Calculated properties

At the HSE06 on r²SCAN geometries level, a Ga atom (bonded to 4 O; 2.58 Å from the defect) at an O vacancy (charge +2; the missing O was bonded to 3 Ga; nearest metals Ga at 2.1 Å, Ga at 2.6 Å, Ga at 2.7 Å, Ga at 2.9 Å and Ga at 3.8 Å) in Ga-Zn-O in the amorphous phase (Ga:Zn at. ratio 5:1) (remark: such values missed their lab check; a learned potential made the glass; includes a lasting rearrangement of the glass) shows a gallium-71 quadrupolar coupling C_Q of -36.1 MHz. At the LAK on r²SCAN geometries level, a Ga atom (bonded to 5 O; 3.62 Å from the defect) at an O vacancy holding two H (charge 0; as two H on metals; the missing O was bonded to 3 Ga; nearest metals Ga at 2.0 Å, Ga at 2.1 Å, Ga at 2.5 Å, Ga at 3.4 Å and In at 3.5 Å) in In-Ga-O in the amorphous phase (In:Ga at. ratio 1:5) (remark: such values missed their lab check; a learned potential made the glass) shows a gallium-71 quadrupolar coupling C_Q of 13.7 MHz. According to rev-vdW-DF2//r²SCAN+rVV10, the reaction Sc(Me2amd)* + 2 F* → Sc vacancy + ScF2(Me2amd)(g) (Me2amd = N,N'-dimethylacetamidinate) at a top Sc atom (originally bonded to 6 F) on ScF3(100) surface at a six-coordinate site (cell area 1.62 nm²) (remark: not checked against measurements; includes a rearrangement of the surface; the vacancy's form may be peculiar to r2SCAN+rVV10) has an energy to desorb the etch product of 4.36 eV. According to r²SCAN ΔSCF on HSE06 geometries, an O atom (bonded to 2 Si at 1.62 to 1.66 Å with an angle of 155°; 2.9 Å from the defect's centre; 0.4 Å into the amorphous SiO2 from the interface) at a Si dangling bond (backed by two O and one Si) with added NH2 (charge 0; 1.7 Å into the amorphous SiO2 from the interface) in a stack of SiO2 film on the Si(110) substrate (remark: atoms' shifts narrowly missed their lab check; one small model of the interface) has a ΔEB(O 1s) referenced to the average line position inside the a-SiO2 layer without the defect of -0.73 eV. According to DLPNO-CCSD(T)/CBS//B3LYP-D4 plus ωB97M-V/SMD solvation, In-As bond breaking by acid hydrolysis (H3O⁺, aqueous) in the In(OH)2(H2O)-AsH2 cluster model of InAs (no extra explicit H2O, [etchant] = 1 M, hydrolytic pathway) (remark: this method missed its lab check; the metal has fewer neighbors than in many solids, so may react far more easily than its film; the metal may hold too few waters; with so few waters the barrier may be far off; ωB97M-V's barriers on metals are below measured ones) has a Gibbs energy of activation at 25 °C taken as the largest increase from the reactants or any preceding minimum of 130.1 kJ/mol and a log10 of the reaction rate per bond in 1/s from the Eyring equation at 25 °C with 1 M etchant of -10.0. At the harmonic transition-state theory on optB88-vdW//rev-vdW-DF2 level, the reaction TaHCp2(NH)* → TaCp2(NH)* + H* on N-terminated ε-TaN(10-11) (remark: the same calculation in rev-vdW-DF2 missed its lab check on barriers) shows a log10(k1/s⁻¹), forward step, T = 200 °C of 12.1, a log10(k1/s⁻¹), forward step, T = 300 °C of 12.3, a log10(k1/s⁻¹), forward step, T = 400 °C of 12.5 and a log10 of the reverse rate coefficient in s⁻¹ per surface site at 300 °C, for unit coverages of the reacting species of 7.9. At the RPBE on r²SCAN geometries level, beryllium hopping between interstitial positions in AlTi2C in P63/mmc (remark: not checked against measurements) shows an in-plane migration barrier, (001) plane of 0.74 eV, an upper limit on the migration energy for diffusion in all three dimensions of 3.88 eV and a solution energy at the highest saddle point, relative to bulk Be of 1.12 eV. At the r²SCAN+rVV10 on r²SCAN geometries level, interstitial Mo in amorphous MgAl2O4 (defect charge +1, EF at mid-gap, mean over cells (lowest-energy site in each)) (remark: not checked against measurements; a learned potential made the glass) shows a solution energy referenced to bulk Mo of 3.81 eV and an incorporation energy relative to an isolated Mo atom of -2.18 eV. According to LC-ωPBE-D3(BJ)/SMD//B3LYP-D4 with no outer waters, the formation of [WO(C2H3O2)(OH)2(H2O)2] and H2O from [WO(OH)3(H2O)2] and C2H4O2 in aqueous solution (ligand, in any protonation state: acetate) (remark: not checked against measurements, and ωB97M-V/SMD's mean absolute error on binding constants is 9.3 log units) has a decadic logarithm of Keq at 25 °C of 3.3. According to hybrid DFT (HSE06), the Ti(In)–Zn(In) center in bixbyite indium(III) oxide (charge +1, spin 1/2, on the In site with 6 O at a mean 2.19 Å and the In site with 6 O at a mean 2.19 Å, about C1 symmetry, nucleus: Ti with 6 O at 1.88 to 2.16 Å, part of the defect, 5.7 Å from the atom with the most spin) (remark: transition-metal guests' couplings missed their lab check; a lower, rearranged state exists) has an isotropic hyperfine parameter a for ⁴⁷Ti of 0.01 MHz and an A_dip(⁴⁷Ti) (A∥ = A_iso + 2A_dip) of -0.02 MHz. At the G0W0@r²SCAN + r²SCAN relaxation energies level, F(As) in luzonite Ga0.75Al0.25As in P-43m (ordered alloy) (remark: not converged with the cell's size; not checked against measurements) shows a charge-state transition level (2+/0) referenced to the VBM of 0.74 eV. According to r²SCAN+rVV10, monoclinic P21/c ZrO2 with 3.12% Mg substitution on the cation sublattice and, on the O sublattice, 1.56% charge-compensating plus 3.12% uncompensated vacancies (unstressed, disorder represented by a single Zr31MgO61 quasirandom cell) has a mean net Bader charge of Mg of 1.77 e, a mean net Bader charge of Zr of 2.60 e and a mean net Bader charge of O of -1.35 e. At the hybrid DFT (HSE06) level, Tc on Al's site in alpha-Al2O3 in R-3c (charge 0, spin 1, about C1 symmetry, nucleus: Al with 6 O at 1.83 to 1.98 Å, 3.27 Å from the atom with the most spin) (remark: the isotropic part lacks core polarization) shows a ²⁷Al principal hyperfine constant Aii (smallest in magnitude) of 6.34 MHz, an intermediate-magnitude principal value of the ²⁷Al hyperfine tensor of 6.56 MHz and a principal ²⁷Al hyperfine coupling of largest magnitude of 9.01 MHz. According to DFT (r2SCAN), a Ga atom (neighbours O at 1.83, 1.85 and 1.91 Å; H at 1.59 Å; nearest metal Zn at 3.08 Å; 1.59 Å from the defect) at interstitial H (charge -1; as H on metal; nearest metals Ga at 1.6 Å, In at 2.3 Å, Zn at 2.7 Å, In at 2.8 Å and In at 3.3 Å) in a-In–Ga–Zn–O with cation ratio In:Ga:Zn = 3:2:1 (remark: not checked against measurements; a learned potential made the glass; usually not the lowest form at this charge; without the cell's charged background, about 0.2 eV higher per unit of positive charge; with the core hole its sign may differ) has an initial-state Ga 1s core-level binding energy shift relative to the Ga average in the defect-free film of 0.02 eV and a Ga 1s binding energy shift without final-state effects, relative to the same atom in the absence of the defect of -0.32 eV. According to ωB97M-V/SMD//B3LYP-D4, the aqueous reaction HF + H7FO6Si5 (SMILES F[Si]12O[SiH2]O[SiH](O[SiH2]O1)O[SiH2]O2) → H8F2O6Si5 (SMILES O[SiH2]O[SiH]1O[SiH2]O[Si](F)(F)O[SiH2]O1) (undissociated molecules at 1 mol/L in pure water, no explicit solvent) (remark: checked against only a few measurements; the continuum hydrates HF too weakly) has a reaction Gibbs energy ΔrG at 25 °C of -11.8 kJ/mol and a reaction electronic energy of -49.1 kJ/mol. According to HISS + transition-state theory with r²SCAN prefactors, oxygen vacancy in amorphous indium–gallium–zinc oxide (In:Ga:Zn atomic ratio 1:2:1) (per-site values, averaged) (remark: a learned potential made the glass; not checked against measurements; leaves out hops that are too fast for the theory, which lowers the mean) has a log10 vacancy hopping rate [s⁻¹], lowest-Ea jump, charge +2, 250 °C of 6.4 and a log10 vacancy hopping rate [s⁻¹], lowest-Ea jump, charge +2, 400 °C of 7.9. According to DFT (r2SCAN), brittle cleavage along a (0001) sheet of Cr solutes occupying Ru lattice sites in Ru (ruthenium metal) in P63/mmc (Cr coverage 3.95 atoms nm⁻² or 1 per 4 primitive 1×1 cells, no net cell charge, cleavage through a 2.13 Å interlayer gap) (remark: r2SCAN probably overstates the clean faces' magnetism) has a rigid decohesion energy at an opening of 2.2 Å of 5.209 J/m^2 and an unrelaxed cleavage energy at full separation of 5.727 J/m^2. According to r²SCAN with half a core hole, an O atom (neighbours Zn at 1.87 Å (which has 4 O), Zn at 1.99 Å (4 O), Zn at 2.00 Å (4 O), Zn at 2.28 Å (5 O)) in Ga-Zn-O in the amorphous phase (Ga:Zn at. ratio 1:1) (undefected host, quenched structure no. 4, broadening width 1 eV, energies corrected to reproduce the experimental peak in ZnO) (remark: not checked against measurements; a learned potential made the glass) has a X-ray absorption cross section at the single peak of the oxygen K edge of 1.16 Mb. According to RPBE//rev-vdW-DF2, SiH3CH3* → SiH2CH3* + H* on Cl-precovered, Si-terminated TaSi2(10-12) (9.2 Cl/nm²) (A = 1.53 nm²) (remark: the layer has a lower arrangement that the search missed; the surface itself rearranges; the layer rearranges into a higher form than its reference, and a lower one may exist; may include a further rebuilding of the surface; the layer is metastable) has an Ea,app (from the gas-phase reactant) of 1.98 eV and a coverage-induced shift of the transition-state energy from its clean-surface value, both relative to the gas phase of 1.97 eV. At the G0W0@r²SCAN + r²SCAN relaxation energies level, Au(Al) in YAG (yttrium aluminum garnet) in Ia-3d (24d Wyckoff site with 4 oxygen neighbors, average site–O distance 1.77 Å) (remark: spin-orbit coupling matters here, and is left out; less sure for a partly filled d or f shell; the host's gap may be too narrow; not converged with the cell's size; not checked against measurements) shows a charge-state transition level (+/0) referenced to the VBM of 1.95 eV, a charge-state transition level (0/-) referenced to the VBM of 3.23 eV and a charge-state transition level (-/2-) referenced to the VBM of 3.94 eV. At the TASK on r²SCAN geometries level, InGaZnO4 (R3m) with Ti on 25% of the Zn sites (3.1×10²¹ cm⁻³) (crystal with Ga and Zn in separate layers, periodic array of neutral dopants, at the undoped r2SCAN lattice, site symmetry m, no spin-orbit coupling) (remark: not checked against measurements; another form is close in energy, and other methods may prefer it; dopant states pin the Fermi level, so the carrier count is an estimate; the valence band edge is ill-defined) shows a Ē_d,maj − EV of the lowest Ti d level in the CB of 3.66 eV, an onset of the lowest majority-spin Ti d-derived states in the conduction band above the VBM of 3.55 eV, a lowest majority-spin Ti d CB resonance, upper edge above Ev of 3.76 eV, a filling fraction of the lowest majority-spin Ti d level resonant with the conduction band of 100 % and a share on Ti of the lowest majority-spin Ti d level in the conduction band of 83 %. At the DFT-PBEsol level, the band of the O-C stretch of CH3 bonded to O (one mode per cell) at the reacting site after the step O-H* + Hf(MeCp)2Me(OMe) → O-Hf(MeCp)Me(OMe)* + MeCpH on α-cristobalite SiO2(101) with a single-silanol density of 4.9 nm⁻² (simulation cell of 1.6 nm²) (remark: such values missed their lab check in r2SCAN+rVV10; the product may have lower forms) shows a wave number (harmonic) of 1119 cm⁻¹. At the optB88-vdW//rev-vdW-DF2 level, Mo((CH3)3CN)2Cl2 adsorbed on Mo(110) precovered with 3.4 C2H5 per nm² (A = 1.75 nm²) (remark: the same calculation in rev-vdW-DF2 missed its lab check on clean surfaces; it may split as it lands) shows an adsorption energy E_ads (negative = bound) of -4.26 eV. According to G0W0@ωB97X-D3(BJ)//ωB97X-D3(BJ), gaseous TaEtCl (name: chloro(ethyl)tantalum) (remark: not checked against measurements; a ground state's spin is unsure) has an ionization energy of occupied level 1, counted from the highest, degenerate levels grouped of 7.0 eV, an ionization energy of occupied level 2, counted from the highest, degenerate levels grouped of 7.4 eV, an ionization energy of occupied level 3, counted from the highest, degenerate levels grouped of 7.7 eV, an ionization energy of occupied level 4, counted from the highest, degenerate levels grouped of 10.2 eV, an ionization energy of occupied level 5, counted from the highest, degenerate levels grouped of 11.9 eV and an ionization energy of occupied level 6, counted from the highest, degenerate levels grouped of 12.7 eV. At the DFT (r2SCAN) level, a V_As–F pair near the Al2O3/In0.5Ga0.5As(001) heterointerface, cation-terminated substrate (4.9 Å inside In0.5Ga0.5As from interface 1, the cation-terminated top In0.5Ga0.5As (001) surface capped by Al2O3) (remark: one site in one model; shallow levels aren't counted; includes a wider rearrangement of the stack) shows a thermodynamically stable charge state for EF at the In0.5Ga0.5As valence band maximum of 2 e and a favored charge state under n-type-limit conditions, EF = EC of In0.5Ga0.5As of 0.00 e. At the r²SCAN on r²SCAN+rVV10 geometries level, a surface Hf atom (bonded to 6 O, and to O of the adsorbate; 1.0 Å below the adsorbate-free surface's top heavy atom) beside the adsorbed product of the step O-Hf(C5H5)(NMe2)2* + H2O → O-Hf(C5H5)(NMe2)(OH)* + HNMe2 (earlier: HfCp(NMe2)3 binds at O-H and loses NMe2 as HNMe2) on hydroxylated m-HfO2(001) at a bridging OH coverage of 7.6 nm⁻² (coverage = 0.95/nm2) (remark: the product may have lower forms) shows a ground-state partial charge on Hf from Bader analysis of 2.65 e and a final-state Bader charge of Hf, including the core-hole charge of 2.80 e. According to r²SCAN-D4/SMD//B3LYP-D4, the aqueous cleavage of the Ge-Ge bond of GeH2(GeH3)-GeH3 (a cluster model of germanium) by HF (6 further explicit waters, etchant at 1 mol/L, direct path with no adduct) (remark: this method missed its lab check; ωB97M-V's barriers for Ge and SiGe are far above those from measured etch rates) has a Gibbs energy of activation at 25 °C taken as the largest increase from the reactants or any preceding minimum of 152.4 kJ/mol and a log10 of the reaction rate per bond in 1/s from the Eyring equation at 25 °C with 1 M etchant of -13.9. According to hybrid DFT (HSE06), N on C's site next to O on C's site in C in Fd-3m (charge 0, spin 1/2, about Cs symmetry, nucleus: N with 3 C at 1.44 to 1.46 Å, part of the defect, 2.98 Å from the atom with the most spin) has a ¹⁴N isotropic hyperfine coupling constant of 3.21 MHz, a ¹⁴N dipolar HFCC A_dip (A∥ = A_iso + 2A_dip) of 0.44 MHz, an e²Qq/h (¹⁴N) of -8.12 MHz, a nuclear quadrupole coupling asymmetry η of 0.02, a local spin population from Voronoi analysis of 0.005 electrons and a l = 0 projected spin population in the atom's PAW sphere of 0.001 electrons. According to HSE06 on r²SCAN geometries, an In atom (bonded to 6 O; 2.97 Å from the defect) at interstitial H (charge -1; as a hydroxyl; nearest metals Ga at 2.4 Å, In at 2.6 Å, In at 2.7 Å, In at 2.8 Å and In at 2.9 Å) in In-Ga-O in the amorphous phase (In:Ga at. ratio 3:1) (remark: such values missed their lab check, which had only other elements; a learned potential made the glass; metals trap two of the electrons, and in HSE06 such forms are almost never as stable as charge +1; includes a lasting rearrangement of the glass; the sign means little, as η is near 1) has a ¹¹⁵In C_Q of 243 MHz. According to DFT (r2SCAN), Ta(Hf) in ordered Hf0.5Zr0.5O2 in P21 (ordered alloy) (remark: the spin is unsure) has a no. of unpaired electrons for defect charge -5 of 0.0. At the r²SCAN+rVV10//rev-vdW-DF2 level, the reaction SiH4* → SiH3* + H* on Si-terminated MnP-type RhSi(011) (axes b < a < c) precovered with 4.4 PF3 per nm² (1.58 nm² cell) (remark: not checked against measurements; an adsorbed state may be short-lived; it may split as it lands) shows a surface reaction energy ΔE, each adsorbate in its own cell of -0.78 eV. At the DFT (r2SCAN) level, Al on Ge's site next to Si on Ge's site in α-quartz GeO2 in P3121 (charge -1, C1 symmetry, local vibrational mode: the 4th highest of 11, shared by the defect's Al and Si, in a phonon gap) shows a fraction of the mode's kinetic energy localized on the defect's Al atom of 0.31, a fraction of the mode's kinetic energy localized on the defect's Si atom of 0.23, a normalized kinetic energy distribution (KED) weight in the mode for a neighboring O atom 1.59 Å away from the defect's Si of 0.21, a kinetic energy distribution (KED) fraction for the most strongly contributing of 3 O atoms located 1.64 Å from the defect Si of 0.09, a KE(O)/KE(mode) for O at 1.64 Å from defect Si (2nd highest ratio of 3 such atoms) of 0.04 and a mode kinetic energy fraction on O at 1.64 Å from the defect Si atom (3rd highest value among 3 such neighbors) of 0.02.